When BiCe2Rb3Te6 [C2/m] is calculated with r2SCAN+rVV10, the distance to the next valence band of its spin is 0.00 eV and the distance to the valence top of the other spin is 0.96 eV.
When Sn2Au6Ag [C2/m] is calculated with DFT-r2SCAN, the volume is 20.0 Å³/atom.